Computed values

[rev-vdW-DF2] CCN/NiSi(111) with mixed Ni/Si termination: shortest bond from adsorbate C to surface Si = 1.85 Å, shortest bond from adsorbate C to surface Ni = 2.12 Å, shortest bond from adsorbate N to surface Si = 1.75 Å, shortest bond from adsorbate N to surface Ni = 1.99 Å, C-C bond length within the adsorbate = 1.42 Å, C-N bond length within the adsorbate = 1.36 Å
[rev-vdW-DF2] CCHCHCHC adsorbed on tetragonal MoSi2(110) with mixed Mo/Si termination: shortest bond from adsorbate C to surface Si = 1.84 Å, shortest bond from adsorbate C to surface Mo = 2.27 Å, longest C-C bond length within the adsorbate = 1.49 Å, C-H bond length within the adsorbate = 1.10 Å
[rev-vdW-DF2] CH2NC surface species on a CoSi2(111) slab with silicon termination: shortest bond from adsorbate C to surface Si = 1.88 Å, shortest bond from adsorbate C to surface Co = 1.95 Å, longest C-N bond length within the adsorbate = 1.45 Å, C-H bond length within the adsorbate = 1.10 Å
[rev-vdW-DF2] CH2CN(CH2)CH2 surface species on a NiSi2(111) slab with silicon termination: shortest bond from adsorbate C to surface Si = 1.93 Å, C-C bond length within the adsorbate = 1.34 Å, C-N bond length within the adsorbate = 1.44 Å
[rev-vdW-DF2] CO(ads) on TiSi2(111) (C54 phase, Si termination) with a precoverage of 13.2 Si/nm², periodic surface cell of 1.36 square nanometres (remark: the surface itself rearranges; the search may have missed a lower arrangement of the layer): shortest bond from adsorbate C to surface Si = 1.92 Å, shortest bond from adsorbate O to surface Si = 1.71 Å, C-O bond length within the adsorbate = 1.38 Å